{"formula": "IM2 (aqueous Si–Sn cleavage by HF2⁻, SiH2(OH)-SnH3 cluster model of SiGeSn)", "case": "3 further explicit waters, etchant at 1 mol/L, associative path; at this point: with the bond broken and a new group on the center", "xc": "B3LYP-D4/C-PCM", "Si-Sn bond distance (bond to the leaving group) [Å]": 4.472, "Si–F bond distance (new bond) [Å]": 1.635, "angle of the new bond relative to the bond to the leaving group [deg]": 169}